Calculations on rhombohedral GeLuScTiO6 (R3) with RPBE (remark: doubtful: it includes the strain energy of another functional's geometry) yield a formation energy referenced to the R3 phases of GeSc2TiO6 and GeLu2TiO6 of -10.18 meV/atom.